Simulation summary

| Compound | Case | Functional | net atomic charge of manganese from intrinsic atomic orbitals [e] | Intrinsic atomic orbital charge on the ethanolamine ligand [e] | Mean IAO charge of the aqua ligands [e] | Highest IAO charge on any H atom [e] | Mn atomic spin density |
|---|---|---|---|---|---|---|---|
| aqueous [Mn(C2H7NO)(H2O)4]²⁺ | octahedral, sextet, ligand bound by 1 alcohol OH and 1 amine N, protonated at coordinated alcohol O; ligand, in any protonation state: ethanolamine | ωB97M-V/SMD//B3LYP-D4 with no outer waters | 1.46 | 0.20 | 0.09 | 0.436 | 4.81 |